MACE-MPA-0 (machine-learned potential) run on PbSb2O3S3 in #8, neutral vacancy on the O sublattice (V_O) (site 1 of 2), relative to the pure elements, supercell of 27 atoms finished: formation enthalpy = 2.43 eV
DFT (r2SCAN) run on LiSn2As2, (11-20) film, about 8 Å thick, with Ga for the outermost Sn finished: N(E) within ~0.2 eV of EF = 0.232 states/eV per atom